compound & space group & system & theory & electron affinity [eV] \\
\hline
Ba2LaAg5S6 & C2/m, #12 & (010)-oriented surface, outermost layer Ba2LaAg5S6, subsurface Ba2LaAg5S6, from the bulk band edges & HSE06 hybrid DFT & 2.74 \\
Bi3ScSe6 & P21/m, #11 & (100)-oriented surface, outermost layer BiSe, subsurface Se, from the bulk band edges & HSE06 hybrid DFT & 3.67 \\
Pd(SO4)2 & C2/m, #12 & (110)-oriented surface, outermost layer O, subsurface O and S, from the bulk band edges & r2SCAN+rVV10 & 7.20 \\
CsNbB2O6 & Pmn21, #31 & (110)-oriented surface, outermost layer B, subsurface 2 O, from the bulk band edges & r2SCAN meta-GGA & 2.60 \\